crystal  symmetry  theory  remark  formation energy [eV/atom]
AgAl5S8  F-43m  GGA-PBE  -  -0.96
Ga4N2PAs  I-42m  PET-MAD-S 1.6 (machine-learned potential)  -  -0.28
ordered CoGe0.125Si0.875  Cm  GGA-PBEsol  -  -0.57
TiP2S6  Fdd2  DFT-LDA  doubtful: it relaxed to a cell whose proportions differ from the given one's by over 8%  -0.71
AgInO3  R3m  GGA-PBEsol  -  -0.76
Ta6CN2  P-31c  PET-OMat-S (machine-learned potential)  -  -0.85
TaPtSe4  P2/m  DFT-LDA  doubtful: it includes the strain energy of another functional's geometry  -0.46
GeSc2Se2Te2  Imm2  SevenNet-l3i5 (machine-learned potential)  -  -0.99